Simulation summary

Crystal; System; Functional; Remark; Harmonic frequency ω [cm⁻¹]
β-Si3N4(0001) surface terminated with 6.0 NH2 and 6.0 NH per nm²; "band of the symmetric N-H stretch of NH2 bonded to Hf (the lower in wavenumber of 2 such; one mode per cell) at the reacting site after the step N-H* + N-Hf(NH2)3* → (N)2Hf(NH2)2* + NH3 (earlier: HfCl4 binds at N-H and loses Cl as HCl, then NH3 replaces the grafted group's Cl with NH2, releasing HCl (three times)), 1.5 nm² cell"; PBEsol; "such values missed their lab check in r2SCAN+rVV10; the product may have lower forms"; 3378